DFT results

Crystal  Space group  System  Functional  Result
InGa2Al2P5  I-4m2  -4.5% biaxial strain in the (001) plane  GGA-PBEsol  out-of-plane strain normal to (001) 4.320 %
Cu2ZnSiS2Se2  Fmm2  at 12 GPa  revM06  theoretical direct band gap 4.183 eV
FeCoPI  -  two-dimensional structure, biaxially strained in plane by +2%  MACE-MPA-0 (machine-learned potential)  elastic strain energy 4.665 meV atom⁻¹; average in-plane stress σ2D (+ tensile, − compressive) 1.056 N/m
potassium rhodium sulfide KRhS₂  No. 160  -  PET-OMAD-S (machine-learned potential)  bulk modulus B 70 GPa